First-principles data

When a (001)-oriented Ag1 Au1 Cu1 Sn1 surface (space group P2_1/m) (10.4 Å slab) is calculated with PBEsol, the surface energy per unit area is 0.72 J/m^2.
When a (0001)-oriented 9R Li surface (5.0 Å slab) is calculated with PET-MAD-S 1.6 (machine-learned potential), the surface energy per unit area is 0.54 J/m^2.
When a (100)-oriented Ca1 Co1 Ge2 Pd1 surface (space group I-4m2) (4.1 Å slab) is calculated with r²SCAN (remark: doubtful: it includes the strain energy of another functional's geometry), the surface energy per unit area is 1.25 J/m^2.
When a (11-20)-oriented Mo2 N4 Nb1 Ti1 surface (space group P-6m2) (5.7 Å slab) is calculated with BEEF-vdW (remark: doubtful: it includes the strain energy of another functional's geometry), the surface energy per unit area is 2.43 J/m^2.